First-principles data

formula; space group; system; functional; result; measured
alpha-RbAlF₄; P4/mbm, no. 127; -; PBE; magnetization M 0.00 μB per atom; -
K₂TiO₃; Cmcm, no. 63; -; r2SCAN; formation enthalpy -2.65 eV per atom; formation enthalpy -1610 kJ/mol
ZrReP; Pnma, no. 62; -; r2SCAN; magnetization M 0.00 μB per atom; -
LiNiO₂; P2₁/c, no. 14; -; r2SCAN+U; "theoretical density 4.83 g cm⁻³; energy relative to the most stable decomposition products 7 meV/atom"; LiNiO2 (R-3m): density 4.78 g/cm³
Li₂AgSn; Fm-3m, no. 225; -; r2SCAN; theoretical electronic band gap 0.00 eV; -
ZrTiAs; I4/mmm, no. 139; -; PBE; "theoretical density 6.65 g cm⁻³; atomization energy per atom 5.81 eV per atom; N(E_F) 0.51 per eV per atom"; -
CaAuBi; F-43m; -; r2SCAN with spin-orbit coupling; E_inv (r2SCAN, negative for inverted bands) -2.38 eV; -
Ag₃PSe₄; Pmn2₁, no. 31; -; HSE06; theoretical electronic band gap 1.41 eV; -
Mn₄Rh₃Te₄; P-43m, no. 215; -; r2SCAN+rVV10; mean atomic volume 20.1 Å^3/atom; -
Ti₂VB₆; P6/mmm, no. 191; -; r2SCAN; B_0 271 GPa; -
Mn3F8; P-1; -; r2SCAN+U; "maximum local moment m_max 4.16 μ_B; J_s 1.02 T; ferromagnetic stabilization energy relative to the lowest competing magnetic order 3 meV per magnetic atom"; -
Gd₂NBr₂; P3m1, no. 156; -; r2SCAN+rVV10; "maximum local moment m_max 7.15 μ_B; J_s 1.51 T; magnitude of the spin polarization at the Fermi level 70 %; ferromagnetic stabilization energy relative to the lowest competing magnetic order 0.0 meV per magnetic atom"; -
Gd₃YSbAs₃; Pm-3m, no. 221; -; r2SCAN; mean atomic volume 26.7 Å^3/atom; -
SrCo₂As₂; I4/mmm, no. 139; -; r2SCAN; "theoretical density 6.47 g cm⁻³; atomization energy per atom 4.01 eV per atom; N(E_F) 0.55 per eV per atom"; -
RuBi₂; Pnnm, no. 58; -; r2SCAN+rVV10; "theoretical density 12.11 g cm⁻³; energy relative to the most stable decomposition products 64 meV/atom; atomization energy per atom 3.87 eV per atom"; -
NiSiP₄; P2₁2₁2, no. 18; no spin; r2SCAN; mean atomic volume 14.9 Å^3/atom; -
LiTbTe₂; P3m1, no. 156; -; PBE; mean atomic volume 31.9 Å^3/atom; -
Zr₄V₂O₁₁; C2/m, no. 12; -; PBE; mean atomic volume 13.3 Å^3/atom; -
MgTaS₃; Cmcm, no. 63; -; PBE; formation enthalpy -0.99 eV per atom; -
LuNiSi; Pnma, no. 62; -; PBE; formation enthalpy -0.84 eV per atom; -
Eu₂Si₂O₇; C2/m, no. 12; -; r2SCAN; "theoretical density 5.23 g cm⁻³; energy relative to the most stable decomposition products 21 meV/atom; atomization energy per atom 6.20 eV per atom"; Eu2Si2O7 (type E (orthorhombic)): density 5.22 g/cm³ (powder, 293 K, pycnometer)
KFeAs₂O₇; P2₁, no. 4; -; r2SCAN+U; "maximum local moment m_max 4.08 μ_B; J_s 0.00 T; ferromagnetic stabilization energy relative to the lowest competing magnetic order -18 meV per magnetic atom"; -
TiNi₂; I4/mmm, no. 139; -; r2SCAN; magnetization M 0.00 μB per atom; -
CsRh₃Se₅; C2/m, no. 12; -; r2SCAN+rVV10; "energy release (−ΔE) on reactive uptake of O₂ 3.78 eV per molecule; first-step gravimetric O₂ capacity 1.1 %"; -
Na₂MnTeO₆; P-31c, no. 163; -; r2SCAN+rVV10; "theoretical density 4.60 g cm⁻³; energy relative to the most stable decomposition products -64 meV/atom; atomization energy per atom 4.34 eV per atom"; -
TlBiKrO₂; Cmcm, no. 63; -; HSE06; theoretical smallest direct band-gap energy E_g,dir 3.30 eV; -
Pb₂Cl₃F; Cmmm, no. 65; -; HSE06; "theoretical smallest direct band-gap energy E_g,dir 4.75 eV; theoretical density 5.28 g cm⁻³; energy relative to the most stable decomposition products 56 meV/atom"; -
LiBiS₂; R-3m, no. 166; -; r2SCAN+rVV10; "theoretical density 5.49 g cm⁻³; energy relative to the most stable decomposition products -9 meV/atom; atomization energy per atom 3.45 eV per atom"; -
LuCu₅S₄; C2/m, no. 12; no spin; PBE; formation enthalpy -0.56 eV per atom; -
BaSn₂Sb₂; R-3m, no. 166; -; r2SCAN; formation enthalpy -0.53 eV per atom; -
Eu(N₃)F; Cmcm, no. 63; -; r2SCAN; formation enthalpy -1.30 eV per atom; -
zinc-blende GaAs; F-43m; -; r2SCAN+rVV10; magnetization M 0.00 μB per atom; -